Calculated properties

single Cu adatom on a WS2 monolayer by r2SCAN+rVV10 => minimum adatom–S distance at the TS of the lowest-barrier hop 2.26 angstrom, adatom z coordinate at the saddle point of the easiest hop, with the clean surface's topmost atom at z = 0 1.61 angstrom, atoms-in-molecules (AIM) charge at the saddle point of the minimum-barrier hop 0.30 e, abs(ms) of the adatom from Hirshfeld partitioning, saddle point of the lowest-barrier hop 0.43 μB
a single Pt adatom on Pt(111) with a quarter monolayer of S by r2SCAN+rVV10 (remark: the program warned about an electronic state; the added element's arrangement is assumed) => minimum adatom–S distance at the TS of the lowest-barrier hop 2.14 angstrom, adatom z coordinate at the saddle point of the easiest hop, with the clean surface's topmost atom at z = 0 0.74 angstrom, atoms-in-molecules (AIM) charge at the saddle point of the minimum-barrier hop 0.01 e, abs(ms) of the adatom from Hirshfeld partitioning, saddle point of the lowest-barrier hop 0.00 μB